First-principles data

| Formula | Symmetry | Theory | ε″ (interband, 3 eV) | ε″ (interband, 5 eV) |
|---|---|---|---|---|
| Ni1 Sr1 Zn3 | Cmcm, #63 | r2SCAN meta-GGA | 12 | 4.3 |